Calculated properties

compound, case, theory, remark, result
amorphous 3:1:2 indium-gallium-zinc oxide, "Ga atom (neighbours O at 1.83, 1.83, 1.88 and 1.90 Å; nearest metal In at 3.01 Å), undefected host, quenched structure no. 7", HSE06 ΔSCF on r²SCAN geometries, not checked against measurements; a learned potential made the glass, ΔEB(Ga 2p) with respect to the pristine-film Ga average 0.02 eV
*C₆H₆ + *O → *cyclo[CCHCHCHCHCH] + *OH on the (110) facet of Mo, -, rev-vdW-DF2, this method missed its lab check, activation energy Ea (reference: reactants adsorbed separately) 1.49 eV